gallium aluminum arsenide (Ga$_{5}$AlAs$_{6}$) (space group P3m1, trigonal), point defect Al$_{Ga}^{0}$ (site 3 of 5), 36-atom cell, from the pure elements by revPBE+D3 (remark: doubtful: it includes the strain energy of another functional's geometry) → formation energy -0.25 eV